Crystal	Symmetry	System	Method	Computed gap between filled and empty levels [eV]
V3Zn2N	P4132	neutral Zn-on-V antisite, 24-atom cell	GGA-PBEsol	0.000
TaP	I4_1md	Nb replacing Ta, 10% Nb-doped	GGA-PBEsol	0.000